First-principles data

Task: estimate the DFT-r2SCAN result for the Si-terminated fluorite CoSi2(111) / about 10 Å of melt-quenched TaN / Si-terminated fluorite CoSi2(111) junction (E$_{min}$ of 3 small samples, layers bottom to top, close-packed rows parallel, leads mutually aligned) (remark: a learned potential made the glass).
Answer: net Bader charge per unit area on the bottom CoSi$_2$ layer 1.6 e/nm², net Bader charge per unit area of the TaN 1.7 e/nm² and Bader-partitioned net charge per unit area of the upper CoSi$_2$ -3.3 e/nm²